With scalar-relativistic r²SCAN, we obtain for the Cr + Pd system (two neutral atoms in free space) (state: lowest found, ratio: interaction energy / unscreened nuclear repulsion energy) (remark: not checked against measurements) a screening function (0.25 Å apart) of 0.177, a screening function (0.3 Å apart) of 0.137, a screening function (0.35 Å apart) of 0.107, a screening function (0.4 Å apart) of 0.0856, a screening function (0.45 Å apart) of 0.0691 and a screening function (0.5 Å apart) of 0.0565.

With scalar-relativistic r²SCAN, we obtain for the Mg + Pt system (two neutral atoms in free space) (state: lowest found, ratio: interaction energy / unscreened nuclear repulsion energy) (remark: not checked against measurements) a screening function (0.6 Å apart) of 0.0339, a screening function (0.7 Å apart) of 0.0233 and a screening function (0.8 Å apart) of 0.0163.

With scalar-relativistic r²SCAN, we obtain for the P + Bi system (two neutral atoms in free space) (state: lowest found, ratio: interaction energy / unscreened nuclear repulsion energy) (remark: not checked against measurements) a screening function (0.7 Å apart) of 0.0246, a screening function (0.8 Å apart) of 0.0172 and a screening function (0.9 Å apart) of 0.0121.

With scalar-relativistic r²SCAN, we obtain for an isolated pair of neutral Cl and Cr atoms (lowest electronic state found, the interaction energy over the bare nuclei's repulsion) (remark: not checked against measurements) a screening function (1.1 Å apart) of 0.00825, a screening function (1.2 Å apart) of 0.00581, a screening function (1.3 Å apart) of 0.00392, a screening function (1.4 Å apart) of 0.00245, a screening function (1.5 Å apart) of 0.00131 and a screening function (1.6 Å apart) of 0.000441.

Calculations on the C + Ta system (two neutral atoms in free space) (state: lowest found, ratio: interaction energy / unscreened nuclear repulsion energy) with scalar-relativistic r²SCAN (remark: not checked against measurements) yield a screening function (0.2 Å apart) of 0.222, a screening function (0.25 Å apart) of 0.169, a screening function (0.3 Å apart) of 0.132, a screening function (0.35 Å apart) of 0.104, a screening function (0.4 Å apart) of 0.0819 and a screening function (0.45 Å apart) of 0.0653.

With scalar-relativistic r²SCAN, we obtain for an isolated pair of neutral Cr and Se atoms (lowest electronic state found, the interaction energy over the bare nuclei's repulsion) (remark: not checked against measurements) a screening function (2 Å apart) of -0.000413.

Calculations on the S + Bi system (two neutral atoms in free space) (state: lowest found, ratio: interaction energy / unscreened nuclear repulsion energy) with scalar-relativistic r²SCAN (remark: not checked against measurements; lacks spin-orbit coupling, which matters here) yield a screening function (1.6 Å apart) of 0.000969, a screening function (1.8 Å apart) of 0.000203, a screening function (2 Å apart) of -0.000191 and a screening function (2.2 Å apart) of -0.000361.

Calculations on the Ar + Pd system (two neutral atoms in free space) (state: lowest found, ratio: interaction energy / unscreened nuclear repulsion energy) with scalar-relativistic r²SCAN (remark: not checked against measurements) yield a screening function (0.25 Å apart) of 0.184, a screening function (0.3 Å apart) of 0.147, a screening function (0.35 Å apart) of 0.118, a screening function (0.4 Å apart) of 0.0937, a screening function (0.45 Å apart) of 0.0758 and a screening function (0.5 Å apart) of 0.0622.